Simulation summary

Within HSE06 (partly with r²SCAN force constants) + T-matrix and Boltzmann transport, Ge substituting for P (Ge_P) in gallium monophosphide (q = -1, n_def = 1 × 10²⁰ cm⁻³, no scattering by free carriers) (remark: the same calculation in r2SCAN missed its lab check on dopants that give free carriers; the defect's scattering is probably a little low) is found to have a defect contribution to the mean phonon scattering rate at 0.5 THz of 0.0042 ns⁻¹, a defect contribution to the mean phonon scattering rate at 1 THz of 0.083 ns⁻¹, a defect contribution to the mean phonon scattering rate at 1.5 THz of 0.63 ns⁻¹, a defect contribution to the mean phonon scattering rate at 2 THz of 4.6 ns⁻¹ and a defect contribution to the mean phonon scattering rate at 3 THz of 50 ns⁻¹. Within r²SCAN + T-matrix and Boltzmann transport, Sn on Al's site in wurtzite AlN (space group P63mc) (charge -1, no free-carrier scattering, 1e20 defects/cm³) (remark: this method missed its lab check on dopants that give free carriers; the defect's scattering is probably a little low) is found to have a defect contribution to the mean phonon scattering rate at 2 THz of 48 ns⁻¹, a defect contribution to the mean phonon scattering rate at 3 THz of 110 ns⁻¹, a defect contribution to the mean phonon scattering rate at 4 THz of 190 ns⁻¹, a defect contribution to the mean phonon scattering rate at 6 THz of 120 ns⁻¹, a defect contribution to the mean phonon scattering rate at 8 THz of 130 ns⁻¹ and a defect contribution to the mean phonon scattering rate at 12 THz of 150 ns⁻¹. Within PBEsol (partly with r²SCAN force constants) + T-matrix and Boltzmann transport, Ge substituting for B (Ge_B) in zinc blende boron monophosphide (space group #216) (q = +1, n_def = 1 × 10²⁰ cm⁻³, no scattering by free carriers) (remark: the same calculation in r2SCAN missed its lab check on dopants that give free carriers; from a small supercell, whose images affect the defect strongly) is found to have a defect contribution to the mean phonon scattering rate at 1.5 THz of 0.19 ns⁻¹, a defect contribution to the mean phonon scattering rate at 2 THz of 0.71 ns⁻¹, a defect contribution to the mean phonon scattering rate at 3 THz of 6.5 ns⁻¹, a defect contribution to the mean phonon scattering rate at 4 THz of 84 ns⁻¹, a defect contribution to the mean phonon scattering rate at 6 THz of 93 ns⁻¹ and a defect contribution to the mean phonon scattering rate at 8 THz of 92 ns⁻¹. P substituting for O (P_O) in zinc monoxide (q = -1, n_def = 1 × 10²⁰ cm⁻³, no scattering by free carriers) was studied in PBEsol (partly with r²SCAN force constants) + T-matrix and Boltzmann transport (remark: the same calculation in r2SCAN missed its lab check on dopants that give free carriers; the defect's scattering is probably a little low; the change in the bonds probably reaches beyond the atoms calculated; the longest shear waves are probably too slow), where its defect contribution to the mean phonon scattering rate at 0.5 THz equals 0.045 ns⁻¹ and its defect contribution to the mean phonon scattering rate at 1 THz equals 0.79 ns⁻¹. Within PBEsol (partly with r²SCAN force constants) + T-matrix and Boltzmann transport, Li substituting for Al (Li_Al) in aluminium arsenide (q = -2, n_def = 1 × 10²⁰ cm⁻³, no scattering by free carriers) (remark: the same calculation in r2SCAN missed its lab check on dopants that give free carriers; the defect's scattering is probably a little low; the change in the bonds probably reaches beyond the atoms calculated) is found to have a defect contribution to the mean phonon scattering rate at 0.5 THz of 0.039 ns⁻¹, a defect contribution to the mean phonon scattering rate at 1 THz of 0.75 ns⁻¹, a defect contribution to the mean phonon scattering rate at 1.5 THz of 6.6 ns⁻¹, a defect contribution to the mean phonon scattering rate at 2 THz of 71 ns⁻¹, a defect contribution to the mean phonon scattering rate at 3 THz of 59 ns⁻¹ and a defect contribution to the mean phonon scattering rate at 4 THz of 68 ns⁻¹. P substituting for In (P_In) in IGZO (space group #160) (ordered approximant, net defect charge +2 e, 1×10²⁶ defects/m³, e-ph scattering omitted) was studied in r²SCAN + T-matrix and Boltzmann transport (remark: this method missed its lab check on dopants that give free carriers; the defect's scattering is probably a little low; the real, disordered material conducts heat much less well), where its defect contribution to the mean phonon scattering rate at 0.5 THz equals 0.030 ns⁻¹, its defect contribution to the mean phonon scattering rate at 1 THz equals 0.49 ns⁻¹, its defect contribution to the mean phonon scattering rate at 1.5 THz equals 2.7 ns⁻¹, its defect contribution to the mean phonon scattering rate at 2 THz equals 9.2 ns⁻¹, its defect contribution to the mean phonon scattering rate at 3 THz equals 83 ns⁻¹ and its defect contribution to the mean phonon scattering rate at 4 THz equals 99 ns⁻¹. Within r²SCAN + T-matrix and Boltzmann transport, Cd substituting for Si (Cd_Si) in 4H-carborundum (4H polytype, Si(h) site, q = -2, no phonon-carrier scattering, defect concentration 1×10²⁰ cm⁻³) (remark: this method missed its lab check on dopants that give free carriers; the defect's scattering is probably a little low) is found to have a defect contribution to the mean phonon scattering rate at 2 THz of 1.3 ns⁻¹, a defect contribution to the mean phonon scattering rate at 3 THz of 21 ns⁻¹, a defect contribution to the mean phonon scattering rate at 4 THz of 690 ns⁻¹, a defect contribution to the mean phonon scattering rate at 6 THz of 73 ns⁻¹, a defect contribution to the mean phonon scattering rate at 8 THz of 69 ns⁻¹ and a defect contribution to the mean phonon scattering rate at 12 THz of 91 ns⁻¹. Within PBEsol (partly with r²SCAN force constants) + T-matrix and Boltzmann transport, Y on Mg's site in MgO (space group Fm-3m) (charge +1, no free-carrier scattering, 1e20 defects/cm³) (remark: the same calculation in r2SCAN missed its lab check on dopants that give free carriers; the defect's scattering is probably a little low) is found to have a defect contribution to the mean phonon scattering rate at 2 THz of 0.71 ns⁻¹, a defect contribution to the mean phonon scattering rate at 3 THz of 4.7 ns⁻¹, a defect contribution to the mean phonon scattering rate at 4 THz of 33 ns⁻¹, a defect contribution to the mean phonon scattering rate at 6 THz of 160 ns⁻¹, a defect contribution to the mean phonon scattering rate at 8 THz of 92 ns⁻¹ and a defect contribution to the mean phonon scattering rate at 12 THz of 190 ns⁻¹.